First-principles data

r²SCAN + T-matrix and Boltzmann transport gives Mg on Zn's site in ZnInGaO4 (R3m) (ordered model, neutral, 1e20 defects/cm³) (remark: this method missed its lab check; the real, disordered material conducts heat much less well) a mean phonon-defect scattering rate (1 THz) of 0.050 ns⁻¹ and a mean phonon-defect scattering rate (1.5 THz) of 0.33 ns⁻¹.